| Compound | Case | Theory | Remark | Result |
|---|---|---|---|---|
| rutile TiO2–GeO2 with (001) superlattice ordering | period: 5 + 1 cation planes, stress: zero, space group: C2/m | r2SCAN+rVV10 | not checked against measurements | Ge-site ECoN 6; max. Ge displacement from ideal site 0.00 Å; max. O displacement from ideal site 0.05 Å |
| Ge-substituted Pbcn Hf0.5Zr0.5O2 (3.12% of cation sites) containing uncompensated O-site vacancies on 1.56% of O sites | zero pressure, one Zr16Hf15GeO63 SQS | r2SCAN+rVV10 | - | effective coordination of Ge atoms 4.1; average bond length of Ge 2.068 Å; effective coordination of Hf atoms 5.8; average bond length of Hf 2.077 Å; effective coordination of Zr atoms 5.7; average bond length of Zr 2.092 Å |
| Ge-doped polar orthorhombic (Pca2_1) ZrO2 with Ge on 6.25% of the cation sites and uncompensated vacancies on 1.56% of the O sites | zero pressure, one Zr30Ge2O63 SQS | r2SCAN+rVV10 | - | effective coordination of Ge atoms 4.1; average bond length of Ge 1.948 Å; effective coordination of Zr atoms 6.5; average bond length of Zr 2.137 Å; effective coordination of O atoms 3.2; average bond length of O 2.123 Å |
| orthorhombic antipolar ZrO2 (space group No. 61, Pbca) containing germanium on 6.25% of its cation sites | in-plane cell vectors of the polar phase's (001) plane scaled by 0% biaxial strain, own orientation of lowest energy, one special quasi-random Zr30Ge2O64 cell | r2SCAN+rVV10 | - | effective coordination of Ge atoms 5.8; average bond length of Ge 1.950 Å; effective coordination of Zr atoms 6.8; average bond length of Zr 2.149 Å; effective coordination of O atoms 3.3; average bond length of O 2.131 Å |